DFT results

Within r2SCAN+rVV10, an MFM capacitor at V = 0 (film: Pca21 HfO2 (001), both electrodes: Mo (110)) (8 cation planes thick, bcc Mo strained to fit the film, abrupt single-domain model, polarization counted from cubic fluorite, with 1/2 O removed and 1/2 N added for each outermost cation at its top interface, polarized toward the top interface, planes counted from the interface that the polarization points away from) (remark: not checked against measurements) is found to have a DOS(EF) of cation plane 7 of 0.016 per eV per cation and a DOS(EF) of cation plane 8 of 0.18 per eV per cation.
Within r2SCAN+rVV10, a shorted capacitor of tetragonal (P4mm) BaTiO3 (001) between Pt(001) electrodes (17 cation planes thick, ending in BaO, fcc Pt strained to fit the film, abrupt single-domain model, with Ca in place of all the outermost cations at its top interface, polarized away from the top interface, planes counted from the interface that the polarization points away from) (remark: not checked against measurements) is found to have a DOS(EF) of cation plane 7 of 9.3e-07 per eV per cation, a DOS(EF) of cation plane 8 of 9.6e-06 per eV per cation, a DOS(EF) of cation plane 9 of 6.5e-08 per eV per cation, a DOS(EF) of cation plane 10 of 2.6e-06 per eV per cation, a DOS(EF) of cation plane 11 of 4.1e-08 per eV per cation and a DOS(EF) of cation plane 12 of 2.3e-05 per eV per cation.
a shorted MIM capacitor with a wurtzite GaN(0001) layer and LaNiO3(001) electrodes (NiO2 termination) (8 cation planes thick, cubic perovskite LaNiO3 strained to fit the film, single domain, planes counted from the interface that the polarization points away from) was studied in r2SCAN+rVV10 (remark: not checked against measurements; an electrode reconstructed; an interface reacted), where its DOS(EF) of cation plane 7 equals 0.0032 per eV per cation and its DOS(EF) of cation plane 8 equals 0.0077 per eV per cation.